Simulation summary

According to PET-OMat-S (machine-learned potential), Cr3MnSe4 [P2/m] (remark: not the ground state) has a bulk elastic modulus of 44 GPa.